Simulation summary

With r²SCAN, we obtain for TiNi4Si3 (#146) an atomic volume of 11.8 Å3/atom.
Calculations on the (110) surface of Ta (Im-3m) (13.9 Å film) with optB88-vdW (remark: doubtful: it includes the strain energy of another functional's geometry) yield an E_surf of 2.56 J m-2. As measured, Ta (Im-3m) has a mean surface energy of 2.5 J/m² (solid at melting point).
Calculations on alpha-tin monosulfide (#62) with GLLB-SC yield a computed electronic band gap of 1.56 eV. In experiments on SnS (Pnma), the band gap is 1.11 eV (orthorhombic, single crystal, 77 K, indirect, optical absorption).
Calculations on a (100)-oriented Zn3MgO4 surface (#44) (3.5 Å thick layer) with PBEsol yield an E_surf of 1.11 J m-2.
With LDA, we obtain for ZrSiN2O (#8) a formation energy from the elements of -2.03 eV atom⁻¹.
With r²SCAN, we obtain for the (100) surface of In3AsSb2 (I-4m2) (6.8 Å film) an E_surf of 0.50 J m-2.
With optB88-vdW, we obtain for a (110)-oriented MoWSi4 surface (#123) (6.8 Å thick layer) a vacuum work function of 4.53 eV.
Calculations on Cl substituting for S (site 3 of 3) in WReS3Te (P21/m) (1 in 12) with PBEsol yield a density of states N(E) averaged over approximately EF ± 0.4 eV of 0.378 states/eV per atom.
Calculations on a (11-20)-oriented HfSnGe2 surface (#160) (4.3 Å thick layer) with LDA (remark: doubtful: the cells may differ in a second way, such as a distortion that only some of them made, so their differences needn't come from the stated change) yield a vacuum work function of 3.88 eV.
Calculations on the (111) surface plane of Ni (nickel) (10.2 Å thick layer) with PBE yield a density of states N(E) averaged over approximately EF ± 0.2 eV of 1.790 states/eV per atom, a spin polarization around the Fermi energy of -80.83 % and a largest atomic spin magnetic moment of 0.674 Bohr magnetons.
With PBEsol, we obtain for Al5Ga2PAs6 (#8) (remark: doubtful) an electron effective mass m* of 0.09 m0.
With PBEsol, we obtain for a neutral S-on-Sn antisite (next to 5 S and 1 Te) in Sn4S7Te (R3m) (24-atom cell) a computed largest energy gap near the Fermi level of 0.282 eV and a computed electronic gap between occupied and empty levels of 0.282 eV.
Calculations on Hf3ZrS8 (P2/m) with PBE+D3(BJ) yield an atomic volume of 21.7 Å3/atom.
With HSEsol, we obtain for a (001)-oriented GeSiO4 surface (#14) (4.7 Å thick layer) a computed electronic band gap of 5.99 eV.
With PBE, we obtain for neutral V_P in rock-salt scandium phosphide (#225) (32 atoms per supercell) a density of states N(E) averaged over approximately EF ± 0.4 eV of 0.250 states/eV per atom.
With PW91, we obtain for the (001) surface plane of YNbO4 (yttrium niobate) (#13) (5.3 Å thick layer) an E_vac − E_CBM of 3.04 eV.
Calculations on a (110)-oriented L10 PdNi surface (#123) (9.6 Å thick layer) with PET-OMat-S (machine-learned potential) yield an E_surf of 1.77 J m-2.
With PBE, we obtain for a (010)-oriented orthorhombic distrontium silicide surface (#62) (5.2 Å thick layer) a vacuum work function of 2.19 eV.
Calculations on a (10-10)-oriented wurtzite boron phosphide surface (16.5 Å thick layer) with PBE+D3(BJ) yield an E_vac − E_CBM of 4.46 eV.
With PBE, we obtain for InGa4Sb5 (Cm) an a-axis lattice constant of 7.717 Å, a lattice parameter b of 4.455 Å and a unit cell dimension c of 18.39 Å.
With PBEsol, we obtain for a (11-20)-oriented AlInSb2 surface (#160) (8.9 Å thick layer) a computed lowest direct bandgap of 1.067 eV.
Calculations on Fe substituting for W in 2H-WS2 (P63/mmc) (1 in 8) with r2SCAN+rVV10 yield a computed electronic gap between occupied and empty levels of 0.000 eV.
With PBEsol, we obtain for a (010)-oriented TaTlS3 surface (#62) (5.2 Å thick layer) an E_vac − E_CBM of 5.05 eV.
Calculations on a (010)-oriented AlAu surface (#11) (5.2 Å thick layer) with LDA yield a density of states N(E) averaged over approximately EF ± 0.4 eV of 0.316 states/eV per atom.